DFT results

crystal  system  theory  remark  isotropic hyperfine coupling constant of ⁶⁷Zn [MHz]  ⁶⁷Zn anisotropic hyperfine constant b (A∥ = a + 2b) [MHz]
β-gallium oxide  Zn-Mg pair (ZnGa–MgGa), charge 0, spin 1, on the Ga site with 4 O at a mean 1.84 Å and the Ga site with 6 O at a mean 2.00 Å, about C1 symmetry, nucleus: Zn with 4 O at 1.86 to 2.01 Å, part of the defect, 1.98 Å from the atom with the most spin  DD-PBE0 on HSE06 geometries  the ground state is unsure; the isotropic part lacks core polarization  -13.4  0.69